Crystal	Space group	Method	Shear modulus G [GPa]	Young's modulus [GPa]
sudburyite (palladium monoantimonide)	-	DFT-r2SCAN	33	91
lanthanum bismuth nickel oxide (LaBi$_3$Ni$_4$O$_{12}$)	P1, triclinic	r2SCAN+U	64	167
calcium silver germanide (Ca$_2$AgGe$_2$)	C2/m, monoclinic	DFT-r2SCAN	37	92
MgGa2Te2S2	R-3m	r2SCAN+rVV10	20	50
V3S	P42/nbc	DFT-r2SCAN	101	263
NaPF6	Fm-3m	r2SCAN+rVV10	12	32
rubidium nickel hydride (RbNiH$_3$)	P6$_3$/mmc, hexagonal	DFT-r2SCAN	17	44
manganese ruthenium arsenide (MnRuAs$_4$)	P2/m, monoclinic	DFT-r2SCAN	81	191